compound; symmetry; method; total magnetic moment per atom [Bohr magnetons per atom]
FeNiSe; P-3m1; r2SCAN+D3(BJ)+SOC; 1.16